Calculated properties

[r2SCAN] (1 1 0) NdPd2Si surface (Pnma, orthorhombic): work function = 3.64 eV
[r2SCAN] (30-31) Cu3Sn surface (P63/mmc, hexagonal): work function = 4.55 eV
[r2SCAN] (3 2 1) GaNb6Sn surface (Pm-3, cubic): work function = 3.93 eV
[r2SCAN+rVV10] Sc5Ge3 (P63/mcm), (10-12) surface: work function = 3.79 eV
[r2SCAN] (3 0 1) Al4Nb2Sc surface (I4/mmm, tetragonal): work function = 3.91 eV
[r2SCAN] Fe13Ge2 (C2/m), (112) surface: work function = 4.68 eV
[r2SCAN] B19 MoRh (Pmma), (100) surface: work function = 4.67 eV
[r2SCAN] (0001) AgBi2Pt surface (P-3m1, trigonal): work function = 3.93 eV